DFT results

DFT-r2SCAN run on Heusler Ni₂TaAl, (1 0 0) facet, half a layer of Ni termination above TaAl finished: Ni surface-atom displacement along the outward normal, referenced to the slab center = -0.22 angstrom
DFT-r2SCAN run on tetragonal BaNiCuAs₂ [I4̄m2], (0 0 1) facet, half a layer of Ba termination above As finished: Ba surface-atom displacement along the outward normal, referenced to the slab center = -0.43 angstrom
r²SCAN+U run on K2FeP2O7 [P-421m], (001) surface, ending in 2 K over 2 O finished: K surface-atom displacement along the outward normal, referenced to the slab center = -0.33 angstrom
r²SCAN+U run on cubic MnSc₂O₄ [Fd3̄m], (1 0 0) facet, half a layer of Mn termination above 2 O finished: Mn surface-atom displacement along the outward normal, referenced to the slab center = -0.72 angstrom
r²SCAN+rVV10 run on hexagonal La₃TiSb₅ [P6₃/mcm], (0001) facet, half a layer of TiSb₂ termination above La₃Sb₃ finished: Ti surface-atom displacement along the outward normal, referenced to the slab center = -0.47 angstrom, Sb surface-atom displacement along the outward normal, referenced to the slab center = -0.20 angstrom
DFT-r2SCAN run on Ti2NiP5 [Pnma], (100) surface, ending in P over P finished: P surface-atom displacement along the outward normal, referenced to the slab center = -0.27 angstrom
DFT-r2SCAN run on monoclinic Pd₂Se [C2/c], (3 1 0) facet, PdSe termination above Pd finished: Se surface-atom displacement along the outward normal, referenced to the slab center = -0.40 angstrom, Pd surface-atom displacement along the outward normal, referenced to the slab center = -0.14 angstrom
r²SCAN+rVV10 run on trigonal BaCaAg₂As₂ [P3̄m1], (101̄1) facet, half a layer of Ca termination above Ag finished: Ca surface-atom displacement along the outward normal, referenced to the slab center = -0.54 angstrom